First-principles data

1. KNaCu₂S₂ (Imm2): SCAN+rVV10 (remark: doubtful: it includes the strain energy of another functional's geometry) formation energy referenced to the P63/mmc phases of KCuS and NaCuS 24.59 meV per atom
2. KNa3Cu4S4 (C2/m): DFT-PBEsol formation energy referenced to the P63/mmc phases of KCuS and NaCuS 9.269 meV per atom